In4 Nd1 Ni1 in #63 by r²SCAN → theoretical density 8.18 g cm⁻³, E_hull (compound itself excluded from the hull) 3 meV atom⁻¹, density of states at the Fermi energy 0.36 per eV per atom
stannite-type Cu2ZnSiTe4 by HSE06 with spin-orbit coupling where it matters, at 300 K → density of states effective mass of holes calculated with the HSE06 hybrid functional 0.40 m₀
sodium metagallate (NaGaO2) in #61, interstitial Mg atom (Mg_i) by r²SCAN → Eb of one added Mg atom -1.61 eV, insertion voltage for a single Mg atom -0.81 V, lattice volume expansion due to a single magnesium interstitial 19.2 Å³, net spin moment change of the simulation cell after inserting one magnesium atom 0.00 Bohr magnetons
tungstia (WO3) in #14, O interstitial (O_i) by the study of a defect in HSE06 (with r2SCAN's lattice and size correction) → HSE06 donor ionization energy 1.54 eV, HSE06 defect acceptor level above the VBM 2.58 eV, HSE06 ionization energy of the deepest defect level, measured from the nearer band edge 1.53 eV